First-principles data

Crystal	Space group	System	Functional	Result
ThNb$_{2}$C$_{2}$	C2/c	(131) facet	r2SCAN	work function 3.10 eV
Cd$_{3}$Ga$_{2}$Se$_{6}$	R3	-	r2SCAN	bulk modulus 36 GPa
Zr$_{2}$Ta$_{3}$Ge$_{4}$	Pnma	-	r2SCAN	net moment 0.00 μB/atom
Rb2Sr3I8	R-3m	-	r2SCAN	net moment 0.00 μB/atom